Simulation summary

Formula & Space group & System & Theory & Remark & Surface energy σ [J/m²] & observed \\
\hline
CoZn intermetallic & #20 & (010) facet & DFT (r2SCAN) & - & 1.8 & - \\
BP$_{7}$O$_{10}$N$_{6}$ & #1 & (02-1) facet & DFT (r2SCAN) & may be polar & 1.3 & - \\
oxygen monofluoride (OF) & #15 & (10-1) facet & r2SCAN+rVV10 & - & 0.1 & - \\
strontium iron oxide (SrFe$_{2}$O$_{4}$) & #14 & (101) facet & DFT (r2SCAN) & - & 1.0 & - \\
V$_{2}$Mo intermetallic & #139 & (103) facet & DFT (r2SCAN) & - & 2.7 & - \\
body-centered cubic mercury & - & (310) facet & DFT (r2SCAN) & - & 0.2 & - \\
BeIn2Te4 & I-4 & (110) surface & DFT (r2SCAN) & may be polar & 0.4 & - \\
gadolinium titanium niobate (GdTiNbO$_{6}$) & #33 & (111) facet & DFT (r2SCAN) & - & 1.3 & - \\
Co5Pt & Cmmm & (131) surface & DFT (r2SCAN) & - & 2.1 & - \\
BeSiB2O6 & Fdd2 & (110) surface & DFT (r2SCAN) & - & 1.1 & - \\
BeSiB2P4 & I-4 & (102) surface & DFT (r2SCAN) & - & 1.5 & - \\
LiAuZn$_{2}$ intermetallic & #225 & (221) facet & DFT (r2SCAN) & - & 1.0 & - \\
zirconium (Zr) & #166 & (01-15) facet & r2SCAN+D4 & - & 1.7 & Zr (α (hcp), P63/mmc): mean surface energy = 1.9 J/m² \\
cobalt dioxide (CoO$_{2}$) & #60 & (111) facet & DFT (r2SCAN) & - & 1.4 & - \\
magnesium platinum oxide (MgPtO$_{3}$) & #14 & (010) facet & DFT (r2SCAN) & - & 1.9 & - \\
Sr$_{3}$LaTiNb$_{3}$O$_{12}$ & #166 & (11-20) facet & DFT (r2SCAN) & - & 1.4 & - \\
technetium silicide (Tc$_{5}$Si$_{3}$) & #140 & (321) facet & DFT (PBEsol) & - & 2.6 & - \\
calcium scandium tantalum oxide (Ca$_{2}$ScTaO$_{6}$) & #2 & (101) facet & DFT (r2SCAN) & - & 1.4 & - \\
strontium aluminum tungsten oxide (Sr$_{4}$Al$_{6}$WO$_{16}$) & #82 & (121) facet & DFT (r2SCAN) & - & 1.2 & - \\
ordered Ga$_{0.25}$Al$_{0.75}$As & #156 & (01-16) facet & DFT (r2SCAN) & - & 0.9 & - \\
potassium tungsten nitride (K$_{3}$WN$_{3}$) & #12 & (001) facet & DFT (r2SCAN) & - & 0.5 & - \\
half-Heusler TaCoSn & - & (110) facet, nonmagnetic calculation & DFT (r2SCAN) & - & 2.4 & - \\
perovskite-type YRh$_{3}$B & - & (221) facet & r2SCAN+rVV10 & - & 2.7 & - \\
lithium platinate (Li$_{2}$PtO$_{3}$) & #70 & (103) facet & DFT (r2SCAN) & - & 1.4 & - \\